Computed values

According to PBEsol, Ga substituting for Si (site 6 of 7) in GeSi7C8 in P3m1 (14.3% Ga) (remark: doubtful) has a total magnetization of the cell of 0.137 μB and a maximum local spin moment of 0.033 μB.
At the LDA level, the (0001) surface of β-Si3N4 in P63/m (7.3 Å film) (remark: doubtful: it includes the strain energy of another functional's geometry) shows an E_surf of 3.24 J m⁻². Measurements on Si3N4 (phase not stated) find a mean surface energy of 1.8 J/m² (powder, clean, not oxidised).
According to AM05, ordered In0.2Al0.2Ga0.6N in P2/m (remark: doubtful: it includes the strain energy of another functional's geometry) has a formation energy of -0.35 eV per atom.
According to PBEsol, the (11-20) surface of Rb2PdC2 in P-3m1 (5.3 Å film) has an EA of 0.61 eV.
According to SevenNet-l3i5 (machine-learned potential), the (100) surface of La2GaAlO6 in I4/m (10.8 Å film) has an E_surf of 1.01 J m⁻².
At the PBE level, the (0 0 1) surface of Ge1 Ni1 Pd1 in P4/nmm (t_film = 12.4 Å) shows a work function Φ of 4.35 eV.
According to HSE06, an atomically thin sheet of Sb2 Se1 Te2 in R-3m (3-layer slab) (remark: doubtful) has an EA of 4.14 eV.
According to PET-OMat-S (machine-learned potential), the (010) surface of Ta2CSe in Imm2 (4.8 Å film) has an E_surf of 1.81 J m⁻².
At the r2SCAN level, a Zr-on-Ti substitution (Zr_{Ti}) (site 6 of 7) in C3 N4 Ti7 in R3m (x_Zr = 14.3%) shows a unit-cell parameter a of 3.062 Å, a c of 52.54 Å, an average distance from the dopant site to its 6 nearest neighbors of 2.267 Å and a change in average atomic volume of 4.072 %.
At the r2SCAN level, the (10-10) surface of Al1 Ti1 in P-3m1 (t_film = 5.1 Å) shows a calculated band gap Eg of 0.00 eV. Measurements on bulk Al1 Ti1 (phase not stated) find a band gap of 0 eV (metallic, no gap).
According to PBE0@PBE, Nb2 O5 in Pmmn has a calculated band gap Eg of 4.91 eV. As measured, Nb2 O5 (orthorhombic, Pbam) has a band gap of 3.5 eV.
According to r2SCAN, the (11-20) surface of ordered Si0.5Ge0.25Sn0.25 in P3m1 (6.1 Å film with H-terminated surfaces) has an ionization potential (IP) of 5.18 eV.
At the PBEsol level, As1 Mg3 Sb1 in Cmme shows a Hill-averaged shear modulus GH of 24.33 GPa, a VRH-averaged elastic modulus E of 61.86 GPa, a Γ-point frequency of the computational cell's topmost phonon branch of 326.7 1/cm, a ν_VRH of 0.271, a polycrystalline longitudinal sound velocity of 4.736 km/s and a S-wave velocity of the polycrystalline material of 2.653 km/s.
According to vdW-DF, an atomically thin sheet of ordered In0.5Ga0.5S in R3m (3-layer slab) has a directional harmonic mean hole mass ⟨1/mh*⟩⁻¹ of 3.225 m0.
At the PBE0@PBE level, the (1 0 0) surface of Ga1 In2 N3 in Cmc21 (t_film = 15.6 Å) shows a calculated band gap Eg of 1.82 eV.
At the HSE06@PBE level, the (1 0 0) surface of ordered Sn0.5Ge0.5O2 in Cmmm (t_film = 9.7 Å) shows a calculated band gap Eg of 2.13 eV.
According to PBE, the (11-20) surface of Se1 Sn3 Te2 in P-3m1 (t_film = 8.9 Å) has an E_surf of 0.20 J m⁻².
At the PBEsol level, ordered Ta0.5Nb0.5P in Pmm2 shows a density of states within about 0.4 eV of the Fermi energy of 0.242 states/eV per atom.
According to rVV10, an atomically thin sheet of orthorhombic GeSe (4-layer slab) has a cleavage energy Ecl of 0.49 J m⁻².
According to PBEsol, a (10-10) slab of Pd (slab thickness of about 9 Å) has a unit-cell parameter a of 2.724 Å, a b-axis lattice constant of 4.568 Å, an average nearest-neighbor distance ⟨dNN⟩ of 2.659 Å and a vertical height h between the lowest and highest atoms of 6.944 Å.
At the PBE+D4 level, the (110) surface of rock-salt BaO in Fm-3m (7.9 Å film) shows an ionization potential (IP) of 2.72 eV. Experimentally, BaO (Fm-3m) has an ionisation energy of 5 eV (photoemission threshold).
At the PBE level, an atomically thin sheet of Br3 Cr1 shows an EA of 4.53 eV.
At the WC level, Ga substituting for Ge (4-fold site) in SnGe4SiN8 in C2/m (1 in 8) (remark: doubtful: it includes the strain energy of another functional's geometry) shows a ΔE_sub of 0.66 eV.
According to r2SCAN, the (100) surface of Cs2S3 in Cmc21 (7.6 Å film) has an average nearest-neighbor distance ⟨dNN⟩ of 2.616 Å, a distance between the top and bottom atomic planes of the slab of 6.910 Å and a shortest nearest-neighbor distance of 2.058 Å.
At the r2SCAN level, the (1 1 0) surface of bcc Ra (t_film = 10.7 Å) shows an E_surf of 0.27 J m⁻².
At the PBE level, a neutral vanadium antisite on the Ni site in Ni1 Si1 V1 in F-43m (supercell of 24 atoms) shows an average outward relaxation of the first-neighbor shell around the defect of 0.006 Å and a maximum change in position of a host atom of 0.023 Å.
At the PBEsol level, the (11-20) surface of Ga2 N1 P1 in P3m1 (t_film = 7.0 Å) shows a calculated band gap Eg of 1.09 eV.
At the PBE+D3(BJ) level, Nb1 S4 Sn1 in P2/m shows an atomic volume of 21.1 Å³ per atom.
At the PW91 level, a F-on-O substitution (F_{O}) (site 3 of 4) in a sheet of Cu1 Ga1 O2 (x_F = 25%) shows a density of states within about 0.4 eV of the Fermi energy of 0.272 states/eV per atom.
At the LDA level, the (100) surface of ScInN2 in C2/m (6.8 Å film) shows an average nearest-neighbor distance ⟨dNN⟩ of 2.202 Å, a distance between the top and bottom atomic planes of the slab of 4.548 Å and a shortest nearest-neighbor distance of 2.108 Å.
At the r²SCAN+SOC level, an Au-on-Pt substitution (Au_{Pt}) (site 2 of 3) in Al6 Ni1 Pt3 in P3m1 (1 of 9 replaced) (remark: doubtful: it includes the strain energy of another functional's geometry) shows a ΔE_sub of 1.38 eV.
According to PBEsol, C1 Nb2 in P-3m1 ((0001) biaxial strain, ε∥ = -1%) has a unit-cell parameter a of 3.079 Å and a c of 4.977 Å. In the lab, unstrained C1 Nb2 (Mo2C type, P-3m1) shows a = 3.122, c = 4.964 Å.